First-principles data

r²SCAN gives SnGe3 (P3m1) a volume per atom of 25.8 Å^3/atom.
PET-MAD-S 1.6 (machine-learned potential) predicts that MgVPO6 (Cm, no. 8) has a volume per atom of 11.8 Å^3/atom.